First-principles data

crystal, symmetry, system, theory, remark, formation enthalpy [eV]
rhombohedral TlVC₂, "R3m, no. 160", "neutral Tl self-interstitial (Tlᵢ), 28-atom simulation cell, with respect to the elemental phases", SCAN, doubtful: it includes the strain energy of another functional's geometry, 1.5
Cu3Al4, C2/m, "neutral B interstitial, 35-atom cell, Al-rich", DFT-PBE, -, 0.8
Ti5NbRu6, I4/mmm, "neutral Ti vacancy (site 1 of 3), 24-atom cell, from the pure elements", DFT-PBEsol, -, 3.6
trigonal ordered MoS₀.₂₅Se₁.₇₅, "P3m1, no. 156", "neutral Mo-site vacancy (V_Mo) (site 3 of 4), 36-atom simulation cell, with respect to the elemental phases", MACE-MPA-0 (machine-learned potential), doubtful: it includes the strain energy of another functional's geometry, 3.8
GaP, R-3m, "neutral P-on-Ga antisite, under +0.75% of biaxial strain in the (0001) plane, 28-atom cell, P-rich", DFT-PBE, -, 1.6
orthorhombic ordered MgS₀.₅Se₀.₂₅Te₀.₂₅, "Cmmm, no. 65", "neutral S-site vacancy (V_S), 32-atom simulation cell, with respect to the elemental phases", PET-OMat-S (machine-learned potential), -, 4.0
Ta6C2N, P312, "neutral N interstitial, 27-atom cell, from the pure elements", optB88-vdW, doubtful: it includes the strain energy of another functional's geometry, -0.8
B1 MgS, -, "neutral interstitial O atom (Oᵢ), Mg-rich environment, 32 atoms per supercell", DFT-r2SCAN, doubtful, -0.7
ScBi2AlO6, R3, "neutral Sc-on-Bi antisite (site 2 of 2), 30-atom cell, from the pure elements", DFT-PBE, -, -5.1
cubic Laves phase SrPd₂, -, "neutral Pd-site vacancy (V_Pd), Pd-rich environment, 24 atoms per supercell", PET-OMat-S (machine-learned potential), -, 1.6
tetragonal ordered HfGe₀.₅Si₀.₅Te, "P-4m2, no. 115", "neutral interstitial O atom (Oᵢ), 24-atom simulation cell, with respect to the elemental phases", DFT-PBE, doubtful: it includes the strain energy of another functional's geometry, -2.1
hexagonal LiNbO₂, "P6₃/mmc, no. 194", "neutral Li self-interstitial (Liᵢ), biaxially strained by +1% in the (0001) plane, supercell of 32 atoms, pure-element chemical potentials", TPSS, doubtful: it includes the strain energy of another functional's geometry, 2.3
trigonal ordered MoS₁.₅Se₀.₅, "P-3m1, no. 164", "neutral Se antisite on the S site (Se_S) (site 2 of 3), 36-atom simulation cell, with respect to the elemental phases", PET-OMat-S (machine-learned potential), doubtful: it includes the strain energy of another functional's geometry, 0.4
Ti5CN4, C2/m, "neutral N vacancy (site 1 of 2), 30-atom cell, from the pure elements", PET-OMAD-S (machine-learned potential), -, 3.0
monoclinic ordered Ga₀.₂Al₀.₈Sb, "Cm, no. 8", "neutral Sb antisite on the Ga site (Sb_Ga), 50-atom simulation cell, with respect to the elemental phases", DFT (LDA), doubtful: it includes the strain energy of another functional's geometry, 1.5
tetragonal Fe₃Co₂Ni, "P4/mmm, no. 123", "neutral Co-site vacancy (V_Co), 24-atom simulation cell, with respect to the elemental phases", DFT (LDA), -, 1.6
rhombohedral ordered Sn₀.₅Ge₀.₅Se₀.₅Te₀.₅, "R3m, no. 160", "neutral Sn antisite on the Ge site (Sn_Ge), 28-atom simulation cell, with respect to the elemental phases", DFT (LDA), doubtful: it includes the strain energy of another functional's geometry, -0.3
cubic HfTa₃C₄, "Pm-3m, no. 221", "neutral Hf antisite on the Ta site (Hf_Ta), 32-atom simulation cell, with respect to the elemental phases", RPBE, doubtful: it includes the strain energy of another functional's geometry, -0.8
tetragonal WMoCuAl₅, "P4/mmm, no. 123", "neutral Cu antisite on the W site (Cu_W), 32-atom simulation cell, with respect to the elemental phases", PET-OMAD-S (machine-learned potential), -, 0.2
Al4P3As, Pm, "neutral P interstitial, 32-atom cell, from the pure elements", MACE-MPA-0 (machine-learned potential), -, 2.8
monoclinic Si₁₃C₃, "Pm, no. 6", "neutral Si-site vacancy (V_Si) (site 4 of 13), Si-rich environment, 32 atoms per supercell", DFT-r2SCAN, doubtful: it includes the strain energy of another functional's geometry, 1.9
orthorhombic PdNiGe, "Pmn2₁, no. 31", "neutral Ge antisite on the Pd site (Ge_Pd) (site 1 of 2), 24-atom simulation cell, with respect to the elemental phases", DFT-PBEsol, -, 1.7
CdO, F-43m, "neutral Cd vacancy, 32-atom cell, O-rich", revPBE, doubtful: it includes the strain energy of another functional's geometry, 3.1
rhombohedral ordered AlP₀.₅As₀.₅, "R3m, no. 160", "neutral interstitial H atom (Hᵢ), 28-atom simulation cell, with respect to the elemental phases", DFT (LDA), doubtful: it includes the strain energy of another functional's geometry, 1.6
tetragonal ordered AlP₀.₅Sb₀.₅, "P-4m2, no. 115", "neutral Sb antisite on the P site (Sb_P), 32-atom simulation cell, with respect to the elemental phases", LAK, doubtful: it includes the strain energy of another functional's geometry, 0.9
monoclinic CoPt₂NiSi₄, "Pm, no. 6", "neutral Si-site vacancy (V_Si) (site 2 of 4), 32-atom simulation cell, with respect to the elemental phases", DFT (LDA), doubtful: it includes the strain energy of another functional's geometry, 3.1
rhombohedral ZrSiC₂, "R3m, no. 160", "neutral interstitial O atom (Oᵢ), 64-atom simulation cell, with respect to the elemental phases", BLYP, doubtful: it includes the strain energy of another functional's geometry, -2.3
triclinic InGa₂Al₃As₆, "P1, no. 1", "neutral interstitial O atom (Oᵢ), 24-atom simulation cell, with respect to the elemental phases", MACE-MPA-0+D3(BJ) (machine-learned potential), -, -1.7
CaCl2-type GeO₂, "Pnnm, no. 58", "neutral Ge-site vacancy (V_Ge), -1% biaxial (100) strain, 24-atom supercell, Ge-rich conditions", DFT-PBEsol, -, 11.7
NbMoTe4, P-6m2, "neutral Te interstitial, 24-atom cell, from the pure elements", PET-OMAD-S (machine-learned potential), doubtful: it includes the strain energy of another functional's geometry, 2.0
L21 MnNi₂Si, -, "neutral Mn antisite on the Si site (Mn_Si), 32-atom simulation cell, with respect to the elemental phases", PET-OMat-S (machine-learned potential), -, 1.8
W2SeTe3, P3m1, "neutral W vacancy (next to 3 Se and 3 Te), 24-atom cell, from the pure elements", LAK, doubtful: it includes the strain energy of another functional's geometry, 2.9